Within r²SCAN+rVV10, C8H9NOS (P-1) (at 3 GPa) is found to have a harmonic average of the effective mass of holes over crystal directions of 2.049 mₑ.